Simulation summary

Compound; Space group; Method; Theoretical bandgap [eV]
Fe1 Sn5; No. 140; HSE12; 0.00